[DFT (r2SCAN)] CaB2C6 (Fmm2) (remark: signs depend on the cell's orientation): second-order nonlinear coefficient d33 = -551 pm/V, second-order nonlinear coefficient d31 = 504 pm/V, second-order nonlinear coefficient d32 = -4.13 pm/V
[DFT (r2SCAN)] Mg2HfSnO6 (R3) (remark: signs depend on the cell's orientation): second-order nonlinear coefficient d33 = -3.67 pm/V, second-order nonlinear coefficient d22 = 1.60 pm/V, second-order nonlinear coefficient d31 = 0.73 pm/V, second-order nonlinear coefficient d11 = -0.42 pm/V
[DFT (r2SCAN)] BaSrNi2O6 (P-6m2) (remark: signs depend on the cell's orientation): second-order nonlinear coefficient d22 = -0.45 pm/V
[DFT (r2SCAN)] MgS (R3m) (remark: signs depend on the cell's orientation): second-order nonlinear coefficient d31 = -0.68 pm/V, second-order nonlinear coefficient d22 = 0.41 pm/V, second-order nonlinear coefficient d33 = 0.25 pm/V